## Pb2ZrTiO6 in Amm2
DD-RSH-CAM with spin-orbit coupling results
calculated excess of the least direct gap over the band gap by DD-RSH-CAM: 0.11 eV

## Ga₁₉P₇Se₁₃ in Cm, #8
DD-RSH-CAM with spin-orbit coupling results
calculated excess of the least direct gap over the band gap by DD-RSH-CAM: 0.00 eV

## Y₃ScO₆ in Ia3̄, #206
DD-RSH-CAM with spin-orbit coupling results
calculated excess of the least direct gap over the band gap by DD-RSH-CAM: 0.00 eV

## Ca₇(CN₂)₃F₈ in C2/m, #12
DD-RSH-CAM results
calculated excess of the least direct gap over the band gap by DD-RSH-CAM: 0.74 eV

## Li₂CaSe₂ in P3̄m1, #164
DD-RSH-CAM with spin-orbit coupling results
calculated excess of the least direct gap over the band gap by DD-RSH-CAM: 0.45 eV

## SrHf(BO₃)₂ in R3̄, #148
DD-RSH-CAM with spin-orbit coupling results
calculated excess of the least direct gap over the band gap by DD-RSH-CAM: 0.08 eV

## magnesium silicon nitride in P4₁2₁2, #92
DD-RSH-CAM results
calculated excess of the least direct gap over the band gap by DD-RSH-CAM: 0.00 eV

## ordered Mg₀.₇₅Hg₀.₂₅Se in P4̄3m, #215
DD-RSH-CAM with spin-orbit coupling results
calculated excess of the least direct gap over the band gap by DD-RSH-CAM: 0.00 eV

## CuAlSi₂As₄ in I4̄, #82
DD-RSH-CAM with spin-orbit coupling results
calculated excess of the least direct gap over the band gap by DD-RSH-CAM: 0.00 eV

## BaLu₂O₄ in Pnma, #62
DD-RSH-CAM with spin-orbit coupling results
calculated excess of the least direct gap over the band gap by DD-RSH-CAM: 0.00 eV

## TiTeSe₂O₈ in Ibca, #73
DD-RSH-CAM with spin-orbit coupling results
calculated excess of the least direct gap over the band gap by DD-RSH-CAM: 0.00 eV

## GaAlO3 in R-3
DD-RSH-CAM with spin-orbit coupling results
calculated excess of the least direct gap over the band gap by DD-RSH-CAM: 0.09 eV